DFT results

- MgNa4Te2Cl2 [I4/mmm]: LDA enthalpy of formation -1.25 eV/atom
- Hf2CSi [Pmn21]: PET-OMat-S (machine-learned potential) enthalpy of formation -0.53 eV/atom
- Ni2SeTe [P4mm], isolated sheet, 1 layer thick: LDA enthalpy of formation -0.11 eV/atom
- Nb2S5 [Pmmn]: PBE (remark: doubtful: it includes the strain energy of another functional's geometry) enthalpy of formation -0.63 eV/atom